Computed values

Task: estimate the r2SCAN ΔSCF on r2SCAN+rVV10 geometries result for a C atom (bonded to 3 H and C; C-C 1.53 Å; one of 3 alike) of intact adsorbed Hf(NEtMe)4 on O-covered Mo(110) (0.50 ML, threefold sites, 2×1) (adsorbed at a surface density of 0.55 × 10¹⁴ per cm²) (remark: not checked against measurements; at best metastable, as a reacted form is lower).
Answer: core-level C 1s binding-energy shift (relative to C bonded to 3 H and C in gaseous Hf(NEtMe)4, after adding the adsorbate-free surface's work function) -0.43 eV, initial-state part of the C 1s shift (relative to C bonded to 3 H and C in gaseous Hf(NEtMe)4, after adding the adsorbate-free surface's work function) 1.07 eV and final-state (screening) part of the C 1s shift (relative to C bonded to 3 H and C in gaseous Hf(NEtMe)4, after adding the adsorbate-free surface's work function) -1.50 eV